DFT results

Calculations on the (10-10) facet of hexagonal Ni2 W1 [#191] (7.0 Å thick) with r2SCAN yield a surface energy of 2.96 J/m2.

Calculations on D019 Fe3Ge with PBEsol+DMFT yield a largest lasting moment of a d shell in the paramagnet of 1.582 μB and a largest instantaneous moment of a d shell of 2.242 μB.

Calculations on the neutral titanium vacancy (V(Ti)) in orthorhombic Cu1 Pd1 Rh1 Ti1 [#47] (32 atoms per supercell) with r2SCAN+SOC yield a density of states within about 0.4 eV of the Fermi level of 0.414 states/eV per atom.

Calculations on the (11-20) surface of RbMnVBr6 [P312] (10.0 Å film) with HSE06 yield a largest spin moment on one atom of 4.677 μB.

Calculations on a chlorine substitutional on oxygen (Cl(O)) (site 3 of 3) in monoclinic Ca6 F1 O5 [#12] (substituted fraction x = 1/15) with r2SCAN yield a lattice constant a of 5.948 Å, a lattice constant b of 10.28 Å, a lattice constant c of 5.953 Å, a mean distance from the doped site to its 6 nearest neighbours of 2.588 Å and a change in volume per atom of 3.208 %.

Calculations on TaV2N [C2/m] with r2SCAN yield a volume of 12.4 Å³/atom.

Calculations on the (100) facet of tetragonal Ag1 Au1 Ba1 Mg2 [#107] (8.9 Å thick) with r2SCAN yield a mean distance to the nearest neighbour of 2.882 Å, a distance between the film's outermost nuclei of 6.772 Å and a shortest distance between two atoms of 2.695 Å.

With HSE06, we obtain for a tin substitutional on tantalum (Sn(Ta)) (site 1 of 2) in tetragonal C4 Hf1 Mo1 Ta2 [#119] (6.25% Sn doping) a density of states within about 0.4 eV of the Fermi level of 0.272 states/eV per atom.

With LDA, we obtain for tetragonal Cu1 S1 Tl1 [#129] a lowest optical phonon at the zone centre (negative if imaginary) of 36.06 cm⁻¹.

With PBE0, we obtain for the neutral oxygen vacancy (V(O)) (site 3 of 3) in orthorhombic Ca3 Mg1 O4 [#47] (32 atoms per supercell) (remark: doubtful) a computed widest gap near the Fermi level of 3.056 eV.

Calculations on an arsenic substitutional on silicon (As(Si)) in MgSiO3 post-perovskite [#63] (substituted fraction x = 1/12) with MGGAC yield a net spin moment of the cell of 1.004 μB and a largest spin moment on one atom of 0.305 μB.

With HISS, we obtain for the (010) facet of monoclinic Ag2 Hg1 S3 Sn1 Te1 [#8] (16.3 Å thick) an ionization energy of 6.79 eV.

Calculations on a gallium substitutional on zinc (Ga(Zn)) in cubic Nb3 Zn1 [#223] (substituted fraction x = 1/8) with HSE06 yield a substitution energy of -1.10 eV.

With PBEsol, we obtain for the (10-10) surface of Pb3CdS2Se2 [R-3m] (6.0 Å film) a computed band gap of 0.25 eV.

With r2SCAN, we obtain for tetragonal Mg1 Rh1 Zn1 [#139] a density of states within about 0.2 eV of the Fermi level of 0.416 states/eV per atom.

With r2SCAN, we obtain for monoclinic Al2 B4 Fe3 Mn1 [#8] a density of states within about 0.4 eV of the Fermi level of 0.341 states/eV per atom, a spin polarisation near the Fermi level of 27.95 %, a largest spin moment on one atom of 1.426 μB and an energy of mixing from Mn2AlB2 and Fe2AlB2 in the Cmmm structure of 7.769 meV/atom.

Calculations on tetragonal Al8 Fe6 Ir1 Pt1 [#139] with BEEF-vdW yield a density of states within about 0.4 eV of the Fermi level of 0.822 states/eV per atom, a spin polarisation near the Fermi level of -46.77 % and a largest spin moment on one atom of 0.723 μB.

In the lab, Ga0.75Al0.25As (alloy, F-43m) shows a band gap of 1.81 eV (film, 300 K, direct, reflectivity). With r2SCAN, we obtain for a silicon substitutional on gallium (Si(Ga)) (site 2 of 2) in orthorhombic Al1 As4 Ga3 [#25] (substituted fraction x = 1/12) a computed widest gap near the Fermi level of 1.229 eV and a computed gap between filled and empty levels of 0.000 eV.

With r2SCAN+SOC, we obtain for the (100) surface of PtCu2Al [I-4m2] (3.7 Å film) a computed band gap of 0.00 eV.

With HSE06, we obtain for the (110) facet of cubic Cl6 K1 V1 [#216] (13.6 Å thick) an ionization energy of 8.15 eV.

Calculations on tetragonal Fe1 Ni2 Rh1 [#139] with PBEsol yield a longitudinal speed of sound in a polycrystal of 6.069 km/s, a transverse speed of sound in a polycrystal of 3.221 km/s and an elastic Debye temperature of 473.7 K.

With PBEsol, we obtain for the (0001) facet of hexagonal Cu3 Sn1 [#194] (6.4 Å thick) a surface energy of 1.15 J/m2.

Calculations on the (10-10) facet of hexagonal Cu2 Mg1 [#194] (4.3 Å thick) with r2SCAN (remark: doubtful) yield a density of states within about 0.2 eV of the Fermi level of 0.381 states/eV per atom.

Calculations on the (101) facet of tetragonal Au5 Ge1 Zn4 [#123] (12.5 Å thick) with HSE12s yield a density of states within about 0.2 eV of the Fermi level of 0.224 states/eV per atom.

With HSEsol, we obtain for the (100) facet of monoclinic Co3 Ni8 [#12] (11.3 Å thick) a density of states within about 0.2 eV of the Fermi level of 0.227 states/eV per atom, a spin polarisation near the Fermi level of -0.33 % and a largest spin moment on one atom of 2.227 μB.

With WC, we obtain for the (101) facet of tetragonal Cu2 V1 [#139] (9.8 Å thick) (remark: doubtful: it includes the strain energy of another functional's geometry) a surface energy of 2.26 J/m2.

With HSE06, we obtain for a boron substitutional on carbon (B(C)) (next to 3 Nb and 2 Ta) in hexagonal C2 Nb1 Ta1 [#187] (substituted fraction x = 1/16) (remark: doubtful) a density of states within about 0.4 eV of the Fermi level of 0.307 states/eV per atom.

With PBEsol+DMFT, we obtain for a neutral nickel-on-vanadium antisite (Ni(V)) in tetragonal La1 Ni1 P2 V1 [#119] (25 atoms per supercell) a largest lasting moment of a d shell in the paramagnet of 0.517 μB and a largest instantaneous moment of a d shell of 1.917 μB.

With PBEsol, we obtain for tetragonal Ag1 Co1 Hf4 [#123] an elastic constant C13 of 103.6 GPa, an elastic constant C33 of 178.4 GPa, an elastic constant C44 of 70.55 GPa, a largest spin moment on one atom of 0.528 μB, a Poisson's ratio (Hill average) of 0.304 and a longitudinal speed of sound in a polycrystal of 4.033 km/s.

With vdW-DF2, we obtain for a film with its surfaces parallel to the (110) planes of Hg1 S2 Zn1 (approximately 8 Å thick, indexed in the ordered unit cell, with Se on the outermost S sites) a computed smallest direct gap of 1.273 eV.

With PBEsol, we obtain for a hafnium substitutional on zirconium (Hf(Zr)) (site 2 of 3) in rhombohedral N7 Nb1 Ti3 Zr3 [#160] (11.1% Hf doping) a density of states within about 0.4 eV of the Fermi level of 0.381 states/eV per atom.

Calculations on pyrite PdN2 [#205] with r2SCAN yield a volume of 10.8 Å³/atom.